DFT results

crystal & space group & case & theory & result \\
\hline
In₂Ag₅La & C2/m & - & DFT (r2SCAN) & E_coh per atom 3.13 eV per atom \\
Sn₃HfO₅ & P2₁/c & - & r²SCAN+rVV10 & E_coh per atom 5.68 eV per atom \\
SnCuW₂ & P3 & - & DFT (r2SCAN) & E_coh per atom 5.71 eV per atom; total density of states (TDOS) at E_F 0.326 per eV per atom \\
Sc₂Mg₂Te₅ & Cm & - & r²SCAN+rVV10 & E_coh per atom 3.96 eV per atom \\
TlCaCd₄O₇H₆F₅ & Pm & - & r²SCAN+rVV10 & E_coh per atom 3.77 eV per atom \\
Cu₂Ru₅Hf & P3 & non-spin-polarized & DFT (r2SCAN) & E_coh per atom 5.76 eV per atom; total density of states (TDOS) at E_F 0.638 per eV per atom \\